At the PBE level, MnZn5Se6 [Pmm2] shows a theoretical largest E$_{g}$ near the Fermi energy of 0.475 eV and a theoretical E$_{gap}$ (HOMO-LUMO) of 0.475 eV.